First-principles data

According to GGA-PBEsol, GeSi5 in Imm2 has a ΔEf of 0.01 eV atom⁻¹.
At the GGA-PBE level, the (11-20) surface plane of ordered Ga0.5Al0.5P in P3m1 (slab thickness = 3.9 Å) shows a surface energy per unit area of 0.61 J/m².
At the r2SCAN+D3(BJ)-ATM+SOC level, Au2Cu2InSn3 in P3m1 (remark: doubtful: it includes the strain energy of another functional's geometry) shows a ΔH_mix relative to AuCuSn2 (P-3m1) and AuCuIn2 (P-3m1) of -11.50 meV per atom.
At the vdW-DF-C09 level, Cl substituting for S (site 5 of 5) in Sn4S5Se3 in P1 (1 in 10) (remark: doubtful: it includes the strain energy of another functional's geometry) shows a substitution energy E_sub of -0.75 eV.
According to r²SCAN, the (11-20) surface of Ga4AlP5 in R3m (3.9 Å film) has a CBM depth below vacuum of 3.67 eV.
According to r2SCAN+rVV10, a Sn-on-Ga substitution in zinc-blende gallium antimonide (1 of 16 replaced) (remark: doubtful: it includes the strain energy of another functional's geometry) has a substitution energy E_sub of 1.14 eV.
At the r²SCAN level, the (100) surface of BaMgSi in P4/nmm (11.5 Å film) shows a work function Φ of 2.86 eV.
According to GGA-PBE, a thin (100)-oriented layer of tantalum trialuminide (t ≈ 8 Å, outermost Al atoms replaced with Pd) has a work function Φ of 4.52 eV.